With DFT-r2SCAN, we obtain for the (0001) surface of V2WMo2 in R-3m (8.9 Å film) a mean distance to the closest neighbouring atom of 2.470 angstrom, a height difference between the highest and lowest nuclei in the film of 7.418 angstrom and a shortest interatomic distance of 2.352 angstrom.
With HSE06+D3, we obtain for a nanosheet of monoclinic BaSe₂O₅ in C2/c, no. 15 (1-layer slab) a mean distance to the closest neighbouring atom of 1.828 angstrom, a vertical distance between the top and bottom atoms of 3.382 angstrom, an a of 4.823 angstrom and a b-axis length of 9.313 angstrom.